Simulation summary

Formula  Case  Theory  Remark  Result
clean (110) surface of molybdenum  O atom (bonded to C and Ti, and to Mo of the surface; one of 2 alike) of intact adsorbed Ti(OiPr)4, coverage 0.65 × 10¹⁴ cm⁻²  RPBE ΔSCF on r2SCAN+rVV10 geometries  not checked against measurements  core-level O 1s binding-energy shift (relative to O bonded to C and Ti in gaseous Ti(OiPr)4, after adding the adsorbate-free surface's work function) -0.09 eV
amorphous In-Ga-Zn oxide (In:Ga:Zn = 1:2:1)  O atom (neighbours Ga at 1.83 Å (which has 4 O), Zn at 1.92 Å (4 O), Ga at 1.97 Å (4 O), Zn at 2.37 Å (5 O); 2.63 Å from the defect) at interstitial H (charge -1; as H on metal; nearest metals Ga at 1.6 Å, Ga at 2.7 Å, Ga at 2.9 Å, Zn at 3.2 Å and Zn at 3.4 Å)  HSE06 ΔSCF on r2SCAN geometries  not checked against measurements; a learned potential made the glass; usually not the lowest form at this charge; without the cell's charged background, about 0.2 eV higher per unit of positive charge  oxygen 1s core-level binding energy minus its mean value in the film without defects 0.25 eV
Hf₀.₅Zr₀.₅O₂/SiO₂/(001) Si heterostructure  O atom (bonded to 1 Zr at 2.07 Å and 2 Hf at 2.17 to 2.19 Å; 4.1 Å from the defect's centre; 4.3 Å into the amorphous Hf0.5Zr0.5O2 from the SiO2/Hf0.5Zr0.5O2 interface nearest the channel's upper face) at interstitial H (charge -1; 4.7 Å into the amorphous Hf0.5Zr0.5O2 from the SiO2/Hf0.5Zr0.5O2 interface nearest the channel's lower face) in a stack  HSE06 ΔSCF  atoms' shifts narrowly missed their lab check; one small model of the interface  O 1s core-level shift (CLS) referenced to the same atom in the defect-free cell -0.14 eV
monoclinic ZrO₂(010) sandwiched between TiN(001) electrodes with an excess of 5.5 O atoms/nm²  O atom (bonded to 1 Ti at 1.95 Å and 2 Zr at 1.99 to 2.49 Å; 2.8 Å from the defect's centre; 2.0 Å into the monoclinic ZrO2(010) from the electrode's outer plane) at F on N's site (in the electrode's outer plane) in a stack  r2SCAN ΔSCF  atoms' shifts narrowly missed their lab check; one small model of the interface; the shift's zero is unsure by a few tenths of an eV  ΔEB(O 1s) with respect to the mean EB 3 to 5.5 Å from the metal in monoclinic ZrO₂(010) without the defect -0.87 eV